Calculated properties

ScCuGa5 (No. 123) by DFT-r2SCAN → volume-normalized absorption cross section of a small nanosphere in water (400–700 nm) 11 μm²/μm³, volume-normalized absorption cross section of a small nanosphere in water (700–1350 nm) 3.6 μm²/μm³
Nb3Ru (No. 63) by DFT-r2SCAN → volume-normalized absorption cross section of a small nanosphere in water (400–700 nm) 9.9 μm²/μm³, volume-normalized absorption cross section of a small nanosphere in water (700–1350 nm) 2.7 μm²/μm³
PuTc2Ge2C (No. 123) by DFT-r2SCAN → volume-normalized absorption cross section of a small nanosphere in water (400–700 nm) 13 μm²/μm³, volume-normalized absorption cross section of a small nanosphere in water (700–1350 nm) 4.6 μm²/μm³
Sc6Si2Se3S (No. 12) by DFT-r2SCAN → volume-normalized absorption cross section of a small nanosphere in water (400–700 nm) 19 μm²/μm³, volume-normalized absorption cross section of a small nanosphere in water (700–1350 nm) 8.6 μm²/μm³
Ti10Sb7 (P-31m) by DFT-r2SCAN → volume-normalized absorption cross section of a small nanosphere in water (400–700 nm) 17 μm²/μm³, volume-normalized absorption cross section of a small nanosphere in water (700–1350 nm) 5.7 μm²/μm³
Ba2GeBi5 (No. 107) by r²SCAN+rVV10 → volume-normalized absorption cross section of a small nanosphere in water (400–700 nm) 14 μm²/μm³, volume-normalized absorption cross section of a small nanosphere in water (700–1350 nm) 4.5 μm²/μm³
DyCdGa (No. 189) by DFT-r2SCAN → volume-normalized absorption cross section of a small nanosphere in water (400–700 nm) 11 μm²/μm³, volume-normalized absorption cross section of a small nanosphere in water (700–1350 nm) 3.8 μm²/μm³
Y2NbIr4Ge3 (P-4m2) by DFT-r2SCAN → volume-normalized absorption cross section of a small nanosphere in water (400–700 nm) 11 μm²/μm³, volume-normalized absorption cross section of a small nanosphere in water (700–1350 nm) 5.6 μm²/μm³